DFT results

Q: What does HSE06 give for AlMoNbTi [P4mm, #99]?
A: The theoretical band gap is 0.00 eV.

Q: What does HSE06+D3(BJ) give for a 2D form of CF2Ti2 MXene (3 layers thick)?
A: The theoretical band gap is 0.00 eV.

Q: What does HSE06 give for Ba3Os2P6Rh3Ru [F222, #22]?
A: The theoretical band gap is 0.00 eV.

Q: What does HSE06 give for Au2Ga2ScY [P-3m1, #164]?
A: The theoretical band gap is 0.00 eV.

Q: What does HSE12 give for the ordered InAs0.4Sb0.6 (010) surface [Cm, #8] (9.0 Å thick layer)?
A: The theoretical band gap is 1.54 eV.
In experiments on bulk InAs0.4Sb0.6 (alloy, F-43m), the optical gap is 0.1 eV (298 K, approximate composition of gap minimum; may be raised by Moss-Burstein shift, optical absorption).

Task: estimate the HISS result for the AuSc4Se3 (010) surface [P2/c, #13] (7.7 Å thick layer).
Answer: theoretical band gap 0.00 eV

Q: What does PBEsol+D3(BJ) give for the CaPZn (001) surface [C2/m, #12] (18.8 Å thick layer)?
A: The theoretical band gap is 0.81 eV.

Q: What does PBEsol+D3(BJ)+SOC give for Ag2SnTiTe4 [Fmm2] (remark: doubtful: the gap is so narrow that the bands may be crossed or inverted)?
A: The theoretical band gap is 0.11 eV.

Task: estimate the evGW@r²SCAN result for AlLiO2 [R3m, #160].
Answer: theoretical band gap 5.53 eV

Q: What does HSE06 give for the AlCaCu (100) surface [Pnma, #62] (3.5 Å thick layer)?
A: The theoretical band gap is 0.00 eV.

Q: What does r²SCAN+rVV10+SOC give for ordered Zr0.5Ti0.5S2 [P-1, #2]?
A: The theoretical band gap is 0.58 eV.

Q: What does PBEsol give for the CuK2O2 (110) surface [I4/mmm, #139] (10.9 Å thick layer)?
A: The theoretical band gap is 0.00 eV.